| Formula | Space group | Case | Method | Remark | Result |
|---|---|---|---|---|---|
| CuO | R-3m | in the NiO lattice | LAK | - | density of states within about 0.4 eV of the Fermi energy 0.732 states/eV per atom |
| Pr11Cr4In9 | Cmmm | - | DFT-PBE | - | formation energy from the elements -0.21 eV per atom |
| NbCrN2 | P4/mmm | -3% uniaxial strain along [100] | DFT-PBEsol | - | magnetic moment 0.57 μB per atom |
| ZrCoSi<sub>4</sub> | Amm2 | - | DFT-PBE | doubtful: it includes the strain energy of another functional's geometry | formation energy from the elements -0.31 eV per atom |
| GeSi<sub>3</sub> | Pmma | - | DFT-r2SCAN | - | cell parameter a 3.883 Å; cell parameter along the b axis 7.769 Å; unit-cell edge length c 5.493 Å; theoretical density 3.144 g cm⁻³; average nearest-neighbor distance ⟨d<sub>NN</sub>⟩ 2.367 Å |
| CoSO4F | C2/c | - | DFT-r2SCAN | - | magnetic moment 0.00 μB per atom |
| MnNbAs2 | P-3m1 | -1% biaxial strain in the (0001) plane | PW91 | - | density of states within about 0.2 eV of the Fermi energy 0.571 states/eV per atom; avg. Fermi velocity v<sub>F</sub> 2.994 10⁵ m/s; spin polarization near the Fermi level -20.01 %; highest spin magnetic moment among all atomic sites 2.195 μB |
| Cs<sub>2</sub>TlBiBr<sub>6</sub> | Fm-3m | -0.75% (001) biaxial strain | HSE06@PBE | - | calculated E<sub>gap</sub> 2.15 eV |
| InGa2YN4 | P-42m | - | SevenNet-0 (machine-learned potential) | - | bulk modulus K 124 GPa |
| Al<sub>2</sub>GaP<sub>2</sub>As | P3m1 | -1.5% (10-10) biaxial strain | DFT-PBE | - | atomic volume 21.3 Å^3/atom |
| MgCd<sub>3</sub>Te<sub>4</sub> | Cm | +2.4% (010) biaxial strain | DFT-PBEsol | - | maximum distance from Cd to its first-shell neighbors 2.841 Å; relative change in the (010) interplanar spacing -2.242 % |
| W<sub>5</sub>Ge<sub>3</sub> | I4/mcm | - | PET-OMAD-S (machine-learned potential) | - | atomic volume 15.0 Å^3/atom |
| W<sub>3</sub>MoSe<sub>8</sub> | Pmm2 | uniaxial strain ε = +3% along [010] | PBE+D3(BJ) | - | cell parameter a 3.276 Å; cell parameter along the b axis 13.16 Å; unit-cell edge length c 5.675 Å; theoretical density 8.684 g cm⁻³; average nearest-neighbor distance ⟨d<sub>NN</sub>⟩ 2.536 Å; min. W–1NN distance 2.532 Å |
| TaTe<sub>4</sub> | P4/mcc | - | DFT-PBE | - | Voigt–Reuss–Hill shear modulus 18.71 GPa; E<sub>VRH</sub> 46.86 GPa; C<sub>11</sub> 61.33 GPa; C<sub>12</sub> 20.51 GPa; C<sub>13</sub> 8.60 GPa; C<sub>33</sub> 86.43 GPa |
| Ni<sub>2</sub>Cu<sub>3</sub> | I4/mmm | uniaxial strain ε = +1% along [110] | PET-OMAD-S (machine-learned potential) | - | atomic volume 10.9 Å^3/atom |
| W<sub>3</sub>MoGe<sub>2</sub>Si<sub>6</sub> | C2/m | - | DFT-r2SCAN | - | density of states within about 0.4 eV of the Fermi energy 0.119 states/eV per atom |